Q: What does r2SCAN+rVV10 give for C8H8Br2CdN2S2 (space group P-1)?
A: The energy above hull is 222 meV/atom, the cohesive energy is 4.52 eV/atom and the density is 2.56 g/cm³.